DFT results

Compound & Symmetry & Method & Result & lab value \\
\hline
tetragonal KCrF₃ & I4/mcm & r²SCAN & calculated density 3.37 g cm⁻³; signed distance to the hull of all other phases (positive above) 68 meV/atom; atomisation energy per atom 4.27 eV per atom & - \\
cubic K₂LaIO₆ & Fm3̄m & PBE & calculated density 4.64 g cm⁻³; signed distance to the hull of all other phases (positive above) -66 meV/atom; atomisation energy per atom 4.27 eV per atom & - \\
TaRuGe & F-43m & r²SCAN & calculated density 11.14 g cm⁻³; signed distance to the hull of all other phases (positive above) 199 meV/atom; atomisation energy per atom 6.29 eV per atom; DOS at EF 1.51 per eV per atom & - \\
MnAlF5 & Cmcm & PBE & calculated density 3.34 g cm⁻³; signed distance to the hull of all other phases (positive above) 11 meV/atom; atomisation energy per atom 4.88 eV per atom & MnAlF5 (Ama2): density 3.52 g/cm³ (pycnometry) \\